DFT results

SevenNet-l3i5 (machine-learned potential) run on La2TeSO2 in C2/m, #12, SL with (m, n) = (4, 4) finished: G_VRH = 29.79 GPa, Young's modulus (Voigt–Reuss–Hill average) = 78.51 GPa, Poisson's ratio νH in the Hill approximation = 0.318, longitudinal sound speed in the polycrystalline material = 4.306 km/s, S-wave velocity of the polycrystalline material = 2.225 km/s, Debye temperature derived from elastic moduli = 266.3 K